Simulation summary

gallium zinc oxide (amorphous, 2 Ga per 1 Zn), metal with a share of the trapped electrons at interstitial H (charge -1; with two electrons trapped on metals); HSE06 ΔSCF on r2SCAN geometries (remark: not checked against measurements; a learned potential made the glass; some sites may ionize in a larger cell; some sites aren't minima in HSE06; most sites include a lasting rearrangement of the glass); Zn 2p XPS BE shift variability between sites where the probed atom is Zn (1 SD, n = 21) 0.34 eV
amorphous In-Ga-Zn oxide (In:Ga:Zn = 4:1:1), nearest metal to an H on metal at an O vacancy holding one H (charge -1; with two electrons trapped on metals); LAK ΔSCF on r2SCAN geometries (remark: not checked against measurements; a learned potential made the glass; most sites may ionize in a larger cell; some sites include a lasting rearrangement of the glass; most sites are probably less stable than at charge +1); Zn 2p XPS BE shift variability between sites where the probed atom is Zn (1 SD, n = 6) 0.38 eV